DFT results

Q: What does r²SCAN give for Be₃ReSiW (0001) (space group P6₃mc)?
A: The surface energy is 1.83 J/m2.

Q: What does r2SCAN+rVV10 give for AgHgITe (010) (space group Pmma)?
A: The surface energy is 0.29 J/m2.

Task: estimate the GGA-PBEsol result for CTa₂Zn₃Zr₃ (11-20) (space group P6₃/mcm).
Answer: surface energy 2.03 J/m2

Task: estimate the r²SCAN result for the (10-11) surface of MgTiO2 (space group P-6m2) (remark: may be polar).
Answer: surface energy 1.34 J/m2

Q: What does r2SCAN+rVV10 give for the (11-22) surface of boron nitride (BN) (space group P3m1)?
A: The surface energy is 3.58 J/m2.

Q: What does r2SCAN+rVV10 give for the (001) surface of RbPdGa4Ge2 (space group P4/mmm)?
A: The surface energy is 0.43 J/m2.

Task: estimate the r²SCAN result for the (201) surface of Mg6Pd5HfBr36 (space group C2) (remark: may be polar).
Answer: surface energy 0.20 J/m2

Q: What does r²SCAN give for the (101) surface of Be2SiC2 (space group P42/nmc)?
A: The surface energy is 1.86 J/m2.

Task: estimate the r²SCAN result for Al₂CuGa₂Ge₈Li₃N₁₆ (12-1) (space group Pm).
Answer: surface energy 1.92 J/m2

Q: What does r²SCAN give for Ag₁₆AuO₄₈Ta₁₅ (10-11) (space group R-3) (remark: may be polar)?
A: The surface energy is 1.11 J/m2.

When SiO2 (amorphous) is measured, the mean surface energy is 0.26 J/m² (296 K, total surface energy, anhydrous, heat of solution).
Q: What does r²SCAN give for the (001) surface of coesite (silicon(IV) oxide) (remark: may be polar)?
A: The surface energy is 2.22 J/m2.

Q: What does r2SCAN+rVV10 give for CdCu₂S₄Si (001) (space group P-1)?
A: The surface energy is 0.16 J/m2.

Q: What does r²SCAN give for Cu₃KO₆Zr₂ (11-22) (space group P6₃/mcm)?
A: The surface energy is 0.87 J/m2.

Q: What does r²SCAN give for AsBePSn (11-1) (space group Cc) (remark: may be polar)?
A: The surface energy is 1.03 J/m2.

As measured, Na (bcc, Im-3m) has a mean surface energy of 0.273 J/m² (polycrystal, ultrasonic measurement).
Task: estimate the r2SCAN+rVV10 result for the (100) surface of Na (space group Fm-3m).
Answer: surface energy 0.26 J/m2

Q: What does r²SCAN give for Au₄Hf₅ (001) (space group I4/mmm)?
A: The surface energy is 1.39 J/m2.

Task: estimate the r2SCAN+U+rVV10 result for the (001) surface of β′-MoO3 (space group P21/c).
Answer: surface energy 0.46 J/m2

Q: What does r2SCAN+rVV10 give for the (110) surface of Ba2NbSi2 (space group Ibam)?
A: The surface energy is 0.64 J/m2.

Q: What does GGA-PBEsol give for B₂GaMo₂ (001) (space group Pmmn)?
A: The surface energy is 1.47 J/m2.

Q: What does r2SCAN+U+rVV10 give for CsMoO₇Tc (010) (space group Cmc2₁)?
A: The surface energy is 0.22 J/m2.

Q: What does r²SCAN give for Al₃La₃Lu₂O₁₂ (100) (space group Ia-3d) (remark: may be polar)?
A: The surface energy is 1.63 J/m2.

Q: What does r2SCAN+rVV10 give for the (20-3) surface of PaOI3 (space group C2/m)?
A: The surface energy is 0.13 J/m2.

Task: estimate the r²SCAN result for the (20-3) surface of Y6Hf12Ga4N9 (space group C2/m).
Answer: surface energy 1.98 J/m2

Q: What does r²SCAN give for Fe₂Ga₄GeNi₈Ti (101) (space group P4/mmm)?
A: The surface energy is 1.59 J/m2.

Q: What does r²SCAN give for Ca₉O₁₈Si₄ (100) (space group P2₁/c)?
A: The surface energy is 0.83 J/m2.

Task: estimate the r²SCAN result for BNb₄S₄ (210) (space group I4/mcm).
Answer: surface energy 0.01 J/m2

Q: What does r²SCAN give for Au₂Ca₅Pb₄ (011) (space group Pbam)?
A: The surface energy is 0.72 J/m2.

Task: estimate the r²SCAN result for As₂Zr₃ (001) (space group Pnma).
Answer: surface energy 1.57 J/m2

Task: estimate the r²SCAN result for As₃CoMn₃ (012) (space group Pnma).
Answer: surface energy 0.82 J/m2

Q: What does r2SCAN+rVV10 give for F₈S (3-1-21) (space group R-3)?
A: The surface energy is 0.09 J/m2.

Task: estimate the r²SCAN result for the (112) surface of CuPO3 (space group I-4) (remark: perhaps lowered by a distortion).
Answer: surface energy 0.37 J/m2

Q: What does r²SCAN give for Ni₆RuZn (30-31) (space group P-6m2)?
A: The surface energy is 2.22 J/m2.